DFT results

Formula, Space group, System, Method, Remark, Gallium-69 hyperfine parameter along the principal axis of weakest coupling [MHz], ⁶⁹Ga principal hyperfine coupling constant (second largest in magnitude) [MHz], Largest-magnitude principal value of the ⁶⁹Ga hyperfine tensor [MHz]
gallium nitride, -, "technetium atom occupying a gallium lattice site, charge +1, spin 1/2, about Cs symmetry, nucleus: Ga with 4 N at 1.93 to 1.97 Å, 3.26 Å from the atom with the most spin, mean of 2 alike", HSE06, the isotropic part lacks core polarization, 4.62, 5.33, 8.62
beta-Ga2O3, C2/m, "Ca on Ga's site next to Si on Ga's site, charge +1, spin 1/2, on the Ga site with 4 O at a mean 1.84 Å and the Ga site with 6 O at a mean 2.00 Å, about C1 symmetry, nucleus: Ga with 4 O at 1.81 to 1.91 Å, 1.91 Å from the atom with the most spin", HSE06, the isotropic part lacks core polarization, -70.5, -74.9, -77.2